Computed values

We ran r2SCAN on ordered Cd0.5Zn0.5S0.5Se0.5 [P3m1] (+0.75% biaxial strain parallel to (0001)) and found that its volume per atom is 24.3 Å3/atom.